formula	symmetry	method	remark	result
TlSbF8	P-1	optB86b-vdW	-	formation energy -2.10 eV/atom
Ge3SiO8	C2/m	r2SCAN	-	formation energy -2.07 eV/atom
Pr4H	Pm-3m	r2SCAN	4f levels left out	calculated band gap 0.00 eV
1.1 um AlAs (dopant conc. 5E+16 cm-3)	-	VASP (mBJ)	-	breakdown voltage 34.5 V; electrons' drift velocity at breakdown 0.700 10⁷ cm/s; field at which holes ionise 10⁴ times per cm 0.589 MV/cm